Simulation summary

Task: estimate the PBEsol+DMFT result for TiRhCoGe (space group R3m) ((0001) plane strained biaxially by -0.8%).
Answer: largest lasting moment of a d shell in the paramagnet 0.933 μB, largest instantaneous moment of a d shell 1.550 μB and mass enhancement of the quasiparticles 2.530

Task: estimate the MACE-MPA-0 (machine-learned potential) result for IrAsTe (space group Pmn2_1).
Answer: lowest optical phonon at the zone centre (negative if imaginary) 93.67 cm⁻¹

Task: estimate the AM05 result for AlGa (space group R-3m) (-0.5% biaxial strain in the (0001) plane) (remark: doubtful: the k-mesh, or the interpolation on it, may be too coarse).
Answer: volume 16.5 Å³ per atom

Q: What does rVV10 give for CS2 (space group Cmce) (pressure: 2 GPa)?
A: The volume is 21.4 Å³ per atom.

Task: estimate the PBEsol+DMFT result for IrCuO4 (space group Cmmm) (remark: doubtful: the run may have ended in a false, metastable or unconverged electronic or spin state).
Answer: largest lasting moment of a d shell in the paramagnet 0.000 μB, largest instantaneous moment of a d shell 0.360 μB and mass enhancement of the quasiparticles 1.001

Q: What does HSE06 give for Sr10N4SeS3 (space group P1) (-2% biaxial strain in the (010) plane)?
A: The calculated smallest direct gap is 1.792 eV, the hole mass (harmonic mean over directions) is 1.752 m_e, the energy relative to the unstrained cell is 7.047 meV/atom and the mean in-plane stress, positive in tension is -2.275 GPa.

Task: estimate the HSE06 result for HfZrNb4Mo2C6 (space group Pm).
Answer: calculated band gap 0.00 eV

Task: estimate the PBEsol result for Cr4MoN3 (space group P6_3/mmc).
Answer: energy of formation -0.38 eV per atom

Task: estimate the MGGAC result for RuInF6 (space group R-3m) (remark: not the ground state).
Answer: largest spin moment on one atom 2.147 μB

Q: What does PET-MAD-S 1.6 (machine-learned potential) give for Ti2S (space group P63/mmc)?
A: The shear modulus (Hill average) is 74.13 GPa, the Young's modulus (Hill average) is 185.8 GPa, the elastic constant C11 is 199.6 GPa, the elastic constant C12 is 66.11 GPa, the elastic constant C13 is 89.39 GPa and the elastic constant C33 is 252.2 GPa.

Task: estimate the r2SCAN result for W2Pt2AlCu (space group P2_1/m) ((001) plane strained biaxially by -3%, remaining dimensions unchanged).
Answer: density of states within about 0.4 eV of the Fermi level 0.451 states/eV per atom, energy relative to the unstrained cell 49.73 meV/atom and mean in-plane stress, positive in tension -19.67 GPa

Task: estimate the B1WC result for AuCl3 (space group P2_1/c) (pressure: 0.5 GPa).
Answer: calculated smallest direct gap 2.451 eV

Task: estimate the r2SCAN result for Co7Ir (space group P-6m2).
Answer: energy of formation 0.00 eV per atom

Task: estimate the PBEsol result for B2 TiAu (pressure: 2.5 GPa) (remark: doubtful).
Answer: net moment 0.32 μB per atom

Q: What does rVV10 give for Ni3Fe (space group I4/mmm)?
A: The net moment is 1.10 μB per atom.
In experiments on Ni3Fe (Cu3Au type, Pm-3m), the saturation moment per atom is 1.2 μB (ordered, approximate).

Task: estimate the LDA result for Zr3TiCo4Ge4 (space group Pm) (+0.8% uniaxial strain along [100]).
Answer: density of states within about 0.4 eV of the Fermi level 0.742 states/eV per atom